We ran r2SCAN on NaCdP (space group P63/mmc) and found that its ΔHf is -0.40 eV atom⁻¹.

We ran HSE06 on Nb4Cr (space group R-3m) (remark: without LO-TO splitting) and found that its highest-frequency Γ mode without LO–TO splitting is 242 cm-1.

When NaCl-type GaSb is calculated with PBEsol, the near-Fermi-level density of states (DOS, window half-width ≈ 0.2 eV) is 0.556 states/eV per atom, the average vF is 11.74 10⁵ m/s and the energy relative to zinc blende is 151.4 meV per atom.

We ran HSE06 on CdZn3Mg2Se4Te2 (space group Cm) and found that its theoretical energy gap is 1.50 eV.

When SnSi3CGe3 (space group Pm) is calculated with r2SCAN (remark: doubtful: the cell and its end members may not have kept one structure), the energy relative to the composition-weighted average of Si4CGe3 and Sn4CGe3 in their Amm2 forms is 18.12 meV per atom.

We ran r2SCAN+D3(BJ) on NbOIBr (space group P1) and found that its V/N is 25.6 Å^3/atom.

We ran PBEsol on MoLa6S12 (space group R-3) and found that its ΘD (elastic) is 256.6 K.

When B1 CdS (under uniaxial strain of +1% in the [111] direction, other dimensions fixed) is calculated with MACE-MPA-0 (machine-learned potential), the strain energy Es is 0.713 meV per atom and the σ_uniaxial (tensile > 0) is 1.090 GPa.

We ran r2SCAN on BaCsAs (space group P4/nmm) and found that its V/N is 45.8 Å^3/atom.

When Cu2CaBaSi2 (space group P-3m1) is calculated with MACE-MPA-0 (machine-learned potential), the bulk modulus B0 is 48 GPa.

We ran HSE06 on CuRuNb2 (space group P4/mmm) and found that its ΘD (elastic) is 346.4 K.

We ran LDA on CoCu3 (space group Pmmm) and found that its near-Fermi-level density of states (DOS, window half-width ≈ 0.2 eV) is 0.867 states/eV per atom, its average vF is 3.008 10⁵ m/s, its spin polarization near the Fermi level is -61.46 % and its max. atomic spin moment ms is 1.358 μB.

We ran optB88-vdW on Hf2Se3Te (space group P3m1) (-1.5% uniaxial strain along [1-100]) and found that its near-Fermi-level density of states (DOS, window half-width ≈ 0.2 eV) is 0.190 states/eV per atom.

Experiment gives SnO2 (tetragonal, P42/mnm) a band gap of 3.6 eV. When SnO2 (space group I4/m) is calculated with DSH, the theoretical direct gap Eg,dir is 5.646 eV.

When TlRbS2 (space group P-6m2) is calculated with HSE06, the theoretical energy gap is 2.19 eV.

We ran SOGGA on ZnHfN2 (space group R-3m) (remark: doubtful) and found that its average electron effective mass is 0.47 m₀.

When VTiC (space group Cm) is calculated with HSE06, the theoretical energy gap is 0.00 eV.

We ran BEEF-vdW on SnAlMn (space group I4mm) and found that its frequency of the lowest Γ-point optical mode (negative values denote imaginary frequencies) is 165.5 cm-1.

When ZnNiRuZr (space group Pmmm) is calculated with PBEsol, the Poisson's ratio (Voigt–Reuss–Hill average) is 0.320, the longitudinal wave velocity of the polycrystalline aggregate is 5.521 km/s, the transverse acoustic velocity vT in polycrystalline form is 2.840 km/s and the ΘD (elastic) is 390.9 K.

We ran HSE12s on CdAu2GeTe4 (space group I-42m) (at the lattice parameters of Au2CdSiTe4) and found that its theoretical energy gap is 0.00 eV.

We ran r2SCAN on Sb3Al2N5 (space group I-4m2) and found that its near-Fermi-level density of states (DOS, window half-width ≈ 0.2 eV) is 0.216 states/eV per atom.

We ran r2SCAN+SOC on BaMgAsBr (space group P4/nmm) and found that its V/N is 29.5 Å^3/atom.

When Sn2ZnPbSe4 (space group C2/m) is calculated with LDA, the V/N is 24.1 Å^3/atom.

We ran Stillinger-Weber (force field) on Zn5Se4Te (space group I-4m2) (biaxially strained by -1% in the (100) plane) and found that its V/N is 23.7 Å^3/atom.